Calculated properties

CCSD(T)//ωB97X-D3(BJ) gives AlHCl2 + H2 → AlH2Cl + HCl (gas-phase protonolysis) a ΔH_rxn at 298 K of 145.7 kJ mol⁻¹.

PBE0-D3(BJ)//ωB97X-D3(BJ) gives the gas-phase oxidative addition RhCl(PF3) + GeH4 → RhH(GeH3)Cl(PF3) (remark: the same calculation in ωB97M-V missed its lab check on transition metals' reaction enthalpies) a ΔH_rxn at 298 K of -175.4 kJ mol⁻¹.

r²SCAN-D4//ωB97X-D3(BJ) predicts that the oxidative addition of CH3OH to Rh(hfac)(CO)2 in the gas phase, giving RhH(CH3O)(hfac)(CO)2 (hfac: hexafluoroacetylacetonate) (remark: the same calculation in ωB97M-V missed its lab check on transition metals' reaction enthalpies; a species has a lower, rearranged form) has a ΔH_rxn at 298 K of 71.0 kJ mol⁻¹.

PBE0-D3(BJ)//ωB97X-D3(BJ) gives WOCl4 + CH3SH → WO(CH3S)Cl3 + HCl (gas-phase protonolysis) (remark: the same calculation in ωB97M-V missed its lab check on transition metals' reaction enthalpies) a ΔH_rxn at 298 K of 5.1 kJ mol⁻¹.

PBE0-D3(BJ)//ωB97X-D3(BJ) predicts that the homogeneous gas reaction in which AlH(CH3)2 and SiH4 swap ligands to yield AlH2(CH3) and SiH3CH3 (remark: not checked against measurements) has a ΔH_rxn at 298 K of 3.2 kJ mol⁻¹.

PBE0-D3(BJ)//ωB97X-D3(BJ) predicts that the homogeneous gas reaction in which MoO(CH3)3Cl and Al(CH3)3 swap ligands to yield MoO(CH3)4 and Al(CH3)2Cl (remark: not checked against measurements) has a ΔH_rxn at 298 K of 4.2 kJ mol⁻¹.

r²SCAN-D4//ωB97X-D3(BJ) gives the gas-phase insertion ScCp2Cl + SiCl2 → Sc(SiCl3)Cp2 (remark: the same calculation in ωB97M-V missed its lab check on transition metals' reaction enthalpies; the bond is only partly broken in the product) a ΔH_rxn at 298 K of -118.3 kJ mol⁻¹.

PBE0-D3(BJ)//ωB97X-D3(BJ) gives the gas-phase ligand exchange Ti(CH3)2Cp2 + AlH3 → TiH(CH3)2Cp + AlH2Cp (remark: not checked against measurements) a ΔH_rxn at 298 K of 80.7 kJ mol⁻¹.

r²SCAN-D4//ωB97X-D3(BJ) predicts that the homogeneous gas reaction in which GeH2Cl2 and AlH3 swap ligands to yield GeH3Cl and AlH2Cl (remark: not checked against measurements) has a ΔH_rxn at 298 K of -96.3 kJ mol⁻¹.

PW6B95-D3(BJ)//ωB97X-D3(BJ) predicts that the gas-phase oxidative addition Co(CO)2(NO) + HBr → CoHBr(CO)2(NO) (remark: the same calculation in ωB97M-V missed its lab check on transition metals' reaction enthalpies; spin-contaminated; the path may end in a higher isomer of the product) has a ΔH_rxn at 298 K of -36.5 kJ mol⁻¹.

r²SCAN-D4//ωB97X-D3(BJ) predicts that the gas-phase protolysis SnCl4 + PH3 → Sn(PH2)Cl3 + HCl has a ΔH_rxn at 298 K of 22.3 kJ mol⁻¹.

PBE0-D3(BJ)//ωB97X-D3(BJ) gives the gas-phase ligand scrambling SiH2Cl2 + SiH4 → 2 SiH3Cl (remark: not checked against measurements) a ΔH_rxn at 298 K of 7.8 kJ mol⁻¹.

r²SCAN-D4//ωB97X-D3(BJ) gives the gas-phase abstraction Ni(tmeda)Cl2 + Cl → Ni(CH3N(CH2)CH2CH2N(CH3)CH3)Cl2 + HCl (tmeda: tetramethylethylenediamine) (remark: the same calculation in ωB97M-V missed its lab check on transition metals' reaction enthalpies; spin-contaminated) a ΔH_rxn at 298 K of -120.4 kJ mol⁻¹.

ωB97M-V//ωB97X-D3(BJ) predicts that the gas-phase protolysis Ti(NH2)2CpCl + NH3 → Ti(NH2)3Cp + HCl (remark: this method missed its lab check on transition metals' reaction enthalpies) has a ΔH_rxn at 298 K of 97.3 kJ mol⁻¹, a Gibbs free energy of the products relative to the reactants at 100 °C and 1 bar of 97.8 kJ mol⁻¹, a Gibbs free energy of the products relative to the reactants at 200 °C and 1 bar of 97.3 kJ mol⁻¹, a Gibbs free energy of the products relative to the reactants at 300 °C and 1 bar of 96.5 kJ mol⁻¹ and a Gibbs free energy of the products relative to the reactants at 400 °C and 1 bar of 95.5 kJ mol⁻¹.

PBE0-D3(BJ)//ωB97X-D3(BJ) gives the ligand swap between (COD)PtH(CH3) and BH3 in the gas phase, forming (COD)PtH2 + BH2CH3 (cod: 1,5-cyclooctadiene) (remark: not checked against measurements) a ΔH_rxn at 298 K of -59.2 kJ mol⁻¹.

r²SCAN-D4//ωB97X-D3(BJ) gives the gas-phase oxidative addition of GeH4 to MoCl4 to form MoH(GeH3)Cl4 (remark: the same calculation in ωB97M-V missed its lab check on transition metals' reaction enthalpies) a ΔH_rxn at 298 K of 105.2 kJ mol⁻¹.

PBE0-D3(BJ)//ωB97X-D3(BJ) gives VCl4 + HCOOH → V(HCOO)Cl3 + HCl (gas-phase protonolysis) (remark: the same calculation in ωB97M-V missed its lab check on transition metals' reaction enthalpies) a ΔH_rxn at 298 K of 25.3 kJ mol⁻¹.

ωB97M-V//ωB97X-D3(BJ) gives the gas-phase protolytic ligand exchange Si(CH3)2(N(CH3)2)(NH2) + NH3 → Si(CH3)(N(CH3)2)(NH2)2 + CH4 a ΔH_rxn at 298 K of -69.3 kJ mol⁻¹, a Gibbs free energy of the products relative to the reactants at 100 °C and 1 bar of -63.9 kJ mol⁻¹, a Gibbs free energy of the products relative to the reactants at 200 °C and 1 bar of -62.5 kJ mol⁻¹, a Gibbs free energy of the products relative to the reactants at 300 °C and 1 bar of -61.0 kJ mol⁻¹ and a Gibbs free energy of the products relative to the reactants at 400 °C and 1 bar of -59.6 kJ mol⁻¹.

CCSD(T)//ωB97X-D3(BJ) predicts that the gas-phase silylation NiCl2 + Si2Cl6 → Ni(SiCl3)Cl + SiCl4 (remark: not checked against measurements; a large T1 diagnostic; an atom bridges the metal and another atom in the product) has a ΔH_rxn at 298 K of -31.6 kJ mol⁻¹.

r²SCAN-D4//ωB97X-D3(BJ) gives the gas-phase oxidative addition of Si2H6 to Mo(C6H6)(CO)2 to form Mo(C6H6)(SiH3)2(CO)2 (remark: the same calculation in ωB97M-V missed its lab check on transition metals' reaction enthalpies; the path may end in a higher isomer of the product) a ΔH_rxn at 298 K of -173.1 kJ mol⁻¹.

r²SCAN-D4//ωB97X-D3(BJ) gives RuOF4 + HCOOH → RuO(HCOO)F3 + HF (gas-phase protonolysis) (remark: the same calculation in ωB97M-V missed its lab check on transition metals' reaction enthalpies) a ΔH_rxn at 298 K of -26.2 kJ mol⁻¹.

ωB97M-V//ωB97X-D3(BJ) predicts that the gas-phase oxidative addition Rh(Me-amd)(CO) + SiH2Cl2 → RhH(Me-amd)(SiHCl2)(CO) (Me-amd: N,N'-dimethylacetamidinate) (remark: this method missed its lab check on transition metals' reaction enthalpies) has a ΔH_rxn at 298 K of -182.5 kJ mol⁻¹, a Gibbs free energy of the products relative to the reactants at 100 °C and 1 bar of -110.9 kJ mol⁻¹, a Gibbs free energy of the products relative to the reactants at 200 °C and 1 bar of -91.2 kJ mol⁻¹, a Gibbs free energy of the products relative to the reactants at 300 °C and 1 bar of -71.6 kJ mol⁻¹ and a Gibbs free energy of the products relative to the reactants at 400 °C and 1 bar of -52.1 kJ mol⁻¹.

PBE0-D3(BJ)//ωB97X-D3(BJ) gives the gas-phase protolysis MoH2(EtCp)2 + HI → MoH2(EtCp)I + EtCpH (EtCpH: 1-ethylcyclopentadiene) (remark: the same calculation in ωB97M-V missed its lab check on transition metals' reaction enthalpies) a ΔH_rxn at 298 K of 126.7 kJ mol⁻¹.

CCSD(T)//ωB97X-D3(BJ) predicts that the gas-phase protolysis InCp + CH3CH2OH → In(CH3CH2O) + CpH has a ΔH_rxn at 298 K of 74.3 kJ mol⁻¹.